First-principles data

DFT (PBEsol) run on GeSSe (Cc, #9) finished: ε(0) = 10
PET-OMat-S (machine-learned potential) run on MgY4Se7 (Cm, #8) finished: volume = 25 Å³/atom
EAM (force field) run on Ta2PtAg3 (R-3m) finished: wavenumber of the lowest-lying optical phonon at the Brillouin zone centre (negative if imaginary) = -44.35 cm-1
r2SCAN+D3(BJ) run on SbN9 (R-3, #148) (remark: without LO-TO splitting) finished: highest optical phonon frequency at Γ = 2217 cm-1